r²SCAN on HSE06 geometries gives the point defect Ru_{Ga} in gallium nitride (charge 0, spin 1/2, about Cs symmetry, nucleus: Ga with 4 N at 1.94 to 1.95 Å, 3.24 Å from the atom with the most spin, mean of 2 alike) a ⁶⁹Ga quadrupolar coupling constant CQ of -2.77 MHz and a spin-up minus spin-down electron count in the atom's Voronoi cell of 0.011 electrons.

HSE06 gives the (C_{O}–Li_{Ga}) defect complex in beta-gallium oxide (space group No. 12) (charge +1, spin 1/2, on the Ga site with 6 O at a mean 2.00 Å and the O site with 4 Ga at a mean 2.01 Å, about Cs symmetry, nucleus: Ga with 4 O at 1.82 to 1.90 Å, 2.94 Å from the atom with the most spin, mean of 2 alike) (remark: this charge is never the stable one) a ⁶⁹Ga quadrupolar coupling constant CQ of 17.0 MHz, an asymmetry of the EFG tensor of 0.53, a spin-up minus spin-down electron count in the atom's Voronoi cell of 0.016 electrons, a s-orbital spin population in the atom's PAW sphere of 0.007 electrons, a local p-channel spin population (PAW-sphere projection) of 0.009 electrons and an integrated d spin density inside the atomic PAW sphere of 0.002 electrons.